Within GGA-PBE, a (010)-oriented surface of monoclinic ordered Hf0.5Ti0.5Si (space group P21/m) (film 3.7 angstroms in thickness) is found to have a WF of 4.16 eV.
Within PET-OMAD-S+D3(BJ) (machine-learned potential), monoclinic ordered Cs0.5K1.5S3 (space group Cm) is found to have a Hill shear modulus of 11.74 GPa, a VRH Young's modulus of 29.98 GPa, a highest Γ-point phonon frequency of the simulation cell of 458.8 cm⁻¹, a Poisson's ratio from the Hill-averaged bulk and shear moduli of 0.277, a longitudinal wave velocity of the polycrystalline aggregate of 3.644 km/s and a v_t (polycrystal) of 2.023 km/s.
Within GGA-PBEsol, neutral Te_{i} in triclinic CdHg5Te6 (space group P1) (24-atom cell, chemical potentials of the pure elements) (remark: doubtful: the cell, or its vacuum, may be too small for this result) is found to have a defect formation energy of 1.27 eV.
Within GGA-PBE, a (0001)-oriented surface of trigonal LiAg2 (space group P-3m1) (film 13.7 angstroms in thickness) is found to have an average nearest-neighbor distance of 2.751 Å, a vertical distance between the film's topmost and bottommost nuclei of 11.17 Å and a closest atom–atom distance of 2.746 Å.
Within r2SCAN+D3(BJ), a 2D sheet of δ-gallium monoselenide (3-layer slab) is found to have a cleavage energy E_cl of 0.26 J/m^2.
Within MEAM (force field), trigonal Co2Cu (space group P-3m1) is found to have a Hill shear modulus of 70.24 GPa, a VRH Young's modulus of 187.9 GPa, a C11 of 307.0 GPa, a C12 of 146.8 GPa, a C13 of 137.4 GPa and a C33 of 284.2 GPa.
B2 CoAl (space group Pm-3m) was studied in SCAN (remark: doubtful), where its density of states within about 0.4 eV of the Fermi energy equals 0.364 states/eV per atom.
Within GGA-PBE, neutral V_{Al} (6-fold site) in monoclinic InGaAl2O6 (space group Cm) (30-site supercell) is found to have a net μ_spin per cell of 3 μB and a maximum local spin moment of 0.664 μB.
Within HSE06@PBE, a (11-20)-oriented surface of rhombohedral ZnSiN2 (zinc silicon nitride) (space group R3m) (film 6.2 angstroms in thickness) is found to have a theoretical direct band gap of 2.754 eV.
Within GGA-PBEsol, a 2D sheet of Sn2Ge2Se5S3 is found to have an average nearest-neighbor distance of 2.509 Å, a height difference Δz between the highest and lowest atoms of 3.118 Å, a lattice constant a of 7.265 Å, a b of 12.58 Å, a Se–neighbour distance averaged over the 3 closest atoms of 2.612 Å and a S–neighbour distance averaged over the 3 closest atoms of 2.525 Å.
Si_{Al} (site 3 of 3) in rhombohedral Al7Te10 (space group R32) (1/14 substitution) was studied in GGA-PBEsol, where its substitution energy E_sub equals 1.66 eV.
Neutral V_{N} (site 1 of 2) in monoclinic Ti5CN4 (space group C2/m) (30-site supercell) was studied in r²SCAN, where its average nearest-neighbor outward relaxation at the defect site equals 0.086 Å and its maximum host-atom displacement equals 0.104 Å.
monoclinic In4GaSb2As3 (space group Cm) was studied in r²SCAN, where its cell volume per atom equals 29.8 Å³ per atom.
Within PET-OMat-S (machine-learned potential), a (110)-oriented surface of cubic RuGe (space group Pm-3m) (film 12.9 angstroms in thickness) is found to have a surface formation energy of 1.17 J/m^2.
Within GGA-PBE, AlBN2 (space group P-4m2) is found to have an ε_s of 10.5.
Within GGA-PBE, the (10-10) surface of MgAu2Al (space group P63/mmc) (7.6 Å film) is found to have a surface formation energy of 1.24 J/m^2.
Within GGA-PBE, a (10-10)-oriented surface of rhombohedral CoAg (space group R-3m) (film 6.3 angstroms in thickness) is found to have an average nearest-neighbor distance of 2.524 Å, a vertical distance between the film's topmost and bottommost nuclei of 5.264 Å and a closest atom–atom distance of 2.323 Å.
Within r²SCAN, neutral Pd_{Sn} in monoclinic La2Pd2ZnSn (space group Pc) (24-atom cell, chemical potentials of the pure elements) (remark: doubtful: it includes the strain energy of another functional's geometry) is found to have a defect formation energy of 0.00 eV.
monoclinic WMoIrCo4Cu (space group Pm) was studied in r²SCAN, where its ΔH_f equals 0.12 eV atom⁻¹.
The (11-20) surface of Ta2Nb2CN3 (space group P3m1) (4.5 Å film) was studied in r²SCAN, where its density of states within about 0.2 eV of the Fermi energy equals 0.781 states/eV per atom.
orthorhombic AlGaMgO4 (space group Imma) was studied in MACE-MPA-0 (machine-learned potential), where its ΔH_f equals -2.70 eV atom⁻¹.
Within MACE-MPA-0 (machine-learned potential), trigonal InAl5As6 (space group P-3m1) is found to have a bulk modulus of 74 GPa.
Within HSE03, orthorhombic ScTaO4 (scandium orthotantalate) (space group Pnc2) is found to have a theoretical largest energy gap near the Fermi level of 4.903 eV and a theoretical E_LUMO − E_HOMO of 4.903 eV.
Within HSE06@PBE, the (100) surface of SnHfO4 (space group Cmmm) (6.8 Å film) is found to have a theoretical band gap of 3.45 eV.
A (10-10)-oriented surface of wurtzite aluminum monophosphide (space group P63mc) (film 6.7 angstroms in thickness) was studied in LAK (remark: doubtful: it includes the strain energy of another functional's geometry), where its surface formation energy equals 0.95 J/m^2.
Experimentally, InP (F-43m) has an electron affinity of 4.4 eV (approximate value). Within GGA-PBE, a (10-10)-oriented surface of WZ indium monophosphide (film 14.6 angstroms in thickness) is found to have an electron affinity (EA) of 4.29 eV.
Measurements on bulk SnSe (phase not stated) find a band gap of 0.9 eV (indirect, bulk). A (110)-oriented surface of rock-salt stannous selenide (film 6.3 angstroms in thickness) was studied in HSE, where its theoretical band gap equals 0.00 eV.
Se_{As} in rhombohedral Hg2AsI (space group R3m) (dopant: Se, 14.3%) was studied in GGA-PBEsol, where its lattice constant a equals 4.518 Å, its c-axis length equals 22.85 Å, its avg. dopant–NN distance (4 neighbors) equals 2.702 Å and its atomic volume change ΔΩ/Ω_0 equals 0.722 %.
monoclinic ordered Ge1.5Si1.5N4 (space group Pm) was studied in B3LYP, where its theoretical largest energy gap near the Fermi level equals 5.324 eV and its theoretical E_LUMO − E_HOMO equals 5.324 eV.
Within PET-OMat-S+D3(BJ) (machine-learned potential), a (001)-oriented surface of triclinic CuZn2As2O8 (space group P-1) (film 18.8 angstroms in thickness) is found to have a surface formation energy of 0.46 J/m^2.
Within GGA-PBEsol, orthorhombic MgSnCdZnO4 (space group Pmmm) is found to have a bulk modulus of 141 GPa.
A 2D sheet of Al8Te4Se3S was studied in DFT-LDA (remark: doubtful), where its electron affinity (EA) equals 3.71 eV.